formula; system; method; shortest chlorine-molybdenum distance [Å]; chlorine solute charge by Bader partitioning [e]; solute-induced expansion normal to the boundary (relative to the clean boundary) [Å]
Cl-doped Σ9 (221)[1-10] symmetric tilt grain boundary in bcc Mo; replacing Mo, 3.36 solute atoms per nm²; DFT (r2SCAN); 2.41; -0.92; 0.01